Calculated properties

1. H-terminated Si(110) (apart from the reaction site), band of the Si-H stretch of SiH bonded to Ge and two Si (one mode per cell) at the reacting site after the step Br* + H* → HBr(g) (at two bonded surface atoms (Ge-Br and Ge-H)), supercell cross-section 1.3 nm²: r2SCAN+rVV10 (remark: not checked against measurements; the product may have lower forms) IR band intensity per simulation cell (electric field along the surface normal) 5.1 km/mol
2. hydroxyl-covered (0001) face of alpha-Al₂O₃ bearing 15.3 bridged OH groups per square nanometre, C atom (in a molecule with no bond to the surface; bonded to 2 H, C and P) of intact adsorbed BuPO3H2, at a coverage of 0.73/nm²: PBEsol ΔSCF on r2SCAN+rVV10 geometries (remark: its lab check passed, but had no case like this) C 1s BE (vs. E_vac of the adsorbate-free surface, one-point calibration to experiment) 289.59 eV
3. indium zinc oxide (amorphous, 1 In per 1 Zn), O atom (bonded to 4 In; 3.28 Å from the defect) at interstitial H (charge -1; as H on metal; nearest metals In at 1.8 Å, Zn at 2.6 Å, In at 3.1 Å, Zn at 3.1 Å and Zn at 3.1 Å): HSE06 on r2SCAN geometries (remark: such values missed their lab check; a learned potential made the glass; usually not the lowest form at this charge) ¹⁷O NMR quadrupolar coupling parameter C_Q 3.09 MHz
4. vacant O site with 2 N occupying 2 adjacent O sites, near the amorphous Al₂O₃/amorphous InGaZnO₄ interface, 6.4 angstroms inside the InGaZnO₄ (amorphous) from interface 1: TASK (remark: one site in one model; shallow levels aren't counted; includes a wider rearrangement of the stack) thermodynamically stable charge state with E_F at the valence band maximum of amorphous InGaZnO₄ 5 e
5. heavily La-doped ZnO (P6₃mc) at a doping level of 5.9×10²⁰ cm⁻³ (1.39% of Zn replaced), non-SOC calculation, ordered array of neutral impurities, host at its undoped r2SCAN lattice constants: r2SCAN meta-GGA (remark: not checked against measurements) Fermi level relative to the conduction band minimum of the undoped host at the same electron concentration with a jellium background 0.872 eV
6. a single Sb adatom on monolayer 1T-PtS2: rev-vdW-DF2 (remark: not checked against measurements; functionals disagree on its spin) energy of adsorption from the free atom (negative for stable adsorption) -0.865 eV
7. elementary step SiH₂Cl₂* → SiHCl₂* + H* on the Ir-precovered (19.1 per nm²) Si-terminated IrSi(011) surface, axes b < a < c, cell cross-section 1.57 nm^2: harmonic transition-state theory on optB88-vdW//rev-vdW-DF2 (remark: the same calculation in rev-vdW-DF2 missed its lab check on clean surfaces' barriers; an adsorbed state may be short-lived; the saddle is mainly another motion than the bond's breaking) log₁₀(k_−1/s⁻¹), reverse step, per site with θ = 1 for each reacting adsorbate, T = 300 °C -6.1
8. indium gallium oxide (amorphous, 1 In per 1 Ga), Ga atom (bonded to 5 O at 1.86 to 2.08 Å) (the higher in coupling of 2 such), defect-free, melt-quenched sample 6: HSE06 on r2SCAN geometries (remark: such values missed their lab check; a learned potential made the glass) NQCC C_Q for Ga-71 25.2 MHz
9. TiC (Fm-3m), Be migration by the interstitial mechanism: r2SCAN meta-GGA (remark: not checked against measurements) migration barrier in all three dimensions 2.07 eV, formation energy of the highest transition state for Be migration, referenced to bulk Be 4.44 eV
10. 4H-SiC, complex of B incorporated on the C sublattice and Cl incorporated on the C sublattice, 4H, Q = 0, C–Si bonds of 1.88–1.90 Å (4 bonds) at one C site and 1.89 Å (4 bonds) at the other: r2SCAN meta-GGA Bader partial charge q on one silicon atom lying 1.4 Å from the defect center 2.48 e, Bader partial charge q on one silicon atom lying 2.3 Å from the defect center 2.70 e, average net Bader charge of 2 silicon atoms at a distance of 2.5 Å from the defect centre 2.58 e, Bader charge on a single Si atom at 3.3 Å from the defect centre, the lower of 2 distinct values there 2.58 e, q_Bader(Si) for one atom 3.3 Å from the defect center (higher of 2 distinct values at this distance) 2.70 e, Bader partial charge q on one carbon atom lying 3.5 Å from the defect center -2.74 e
11. ZnTe (F4̄3m), Pt incorporated on the Zn sublattice: r2SCAN+rVV10 (remark: the spin is unsure) number of unpaired electrons (q = -1) 1, number of unpaired electrons (q = -2) 0.0, local magnetic moment on the Pt atom in charge state -1, within its PAW sphere 0.42 μB
12. ordered Hf₀.₅Zr₀.₅O₂ (Pc), complex of C incorporated on the O sublattice and H at an interstitial site, O site, 2 Hf + 1 Zr neighbours at a mean 2.11 Å, net moment 1 μB at charge +2 and 0 μB at charge +1, metastable form at charge +1: HISS + one-dimensional multiphonon theory with HSE06 coupling (remark: it has rearranged away from the named sites; one charge is never the lowest (negative U); the host also self-traps holes; depends on where the coupling is taken; such values missed their lab check badly, and real capture can be far faster) direct multiphonon-emission cross section for valence-band hole capture at 300 K, q = +1 1.6e-23 cm²